rhombohedral Zn₁₅Au₂Nd₂ in R3̄m, (0001) surface plane by the study of adsorption in BEEF-vdW (on RPBE's structures) => Bayesian error estimate for the OH adsorption energy (BEEF-vdW) 0.27 eV, BEEF-vdW error estimate for E_ads(Cl) 0.19 eV, BEEF-vdW ensemble uncertainty in the adsorption energy difference between Cl and OH 0.13 eV
hexagonal Cu₃Ni₂La in P6/mmm, (101̄0) surface plane by the study of adsorption in BEEF-vdW (on RPBE's structures) => Bayesian error estimate for the OH adsorption energy (BEEF-vdW) 0.32 eV, BEEF-vdW error estimate for E_ads(Cl) 0.23 eV, BEEF-vdW ensemble uncertainty in the adsorption energy difference between Cl and OH 0.12 eV
A15 triniobium tin, (110) surface plane, slab: large by the study of adsorption in BEEF-vdW (on RPBE's structures) => Bayesian error estimate for the OH adsorption energy (BEEF-vdW) 0.20 eV
L21 Zn₂AuCu, (110) surface plane by the study of adsorption in BEEF-vdW (on RPBE's structures) => Bayesian error estimate for the OH adsorption energy (BEEF-vdW) 0.26 eV, BEEF-vdW error estimate for E_ads(Cl) 0.17 eV, BEEF-vdW ensemble uncertainty in the adsorption energy difference between Cl and OH 0.16 eV
hexagonal Ga₄Nb₅ in P6₃/mcm, (112̄2) surface plane, slab: large by the study of adsorption in BEEF-vdW (on RPBE's structures) => Bayesian error estimate for the OH adsorption energy (BEEF-vdW) 0.22 eV
trigonal Mg₅DySb₄ in P3̄m1, (0001) surface plane by the study of adsorption in BEEF-vdW (on RPBE's structures) => Bayesian error estimate for the OH adsorption energy (BEEF-vdW) 0.52 eV, BEEF-vdW error estimate for E_ads(Cl) 0.42 eV, BEEF-vdW ensemble uncertainty in the adsorption energy difference between Cl and OH 0.12 eV
orthorhombic Pt₂Ba₃Sb₃ in Cmcm, (010) surface plane, slab: large by the study of adsorption in BEEF-vdW (on RPBE's structures) => Bayesian error estimate for the OH adsorption energy (BEEF-vdW) 0.33 eV, Bayesian error estimate for the OOH adsorption energy (BEEF-vdW) 0.43 eV, spread of the binding energy difference between adsorbed OH and OOH across the BEEF-vdW ensemble 0.18 eV